First-principles data

At the DFT-HSE06 level, CaHgF4 (space group P4/mmm) (remark: doubtful: two programs disagree under PBEsol) shows an imaginary part of the refractive index at 193 nm of 0.266.
At the AK13 level, ordered Mg0.5Hg0.5F2 (space group P4/mmm, No. 123) shows an imaginary part of the refractive index at 193 nm of 0.424, a n∞ (orientational average) of 1.572 and a Δn (ne − no) of 0.008.
At the DFT-PBEsol level, SrAg2Se2 (space group I4/mmm, No. 139) shows an imaginary part of the refractive index at 193 nm of 1.972.
At the EV93 level, YAuO2 (space group R-3m) shows an imaginary part of the refractive index at 193 nm of 1.012, a n∞ (orientational average) of 2.268 and a Δn (ne − no) of -0.083.